Simulation summary

| compound | symmetry | method | remark | highest zone-center phonon frequency [cm⁻¹] |
|---|---|---|---|---|
| PbZn₂SeS₃ | No. 8 | PBEsol | without LO-TO splitting | 312 |
| CsAuS | Cmcm | PBEsol | without LO-TO splitting | 330 |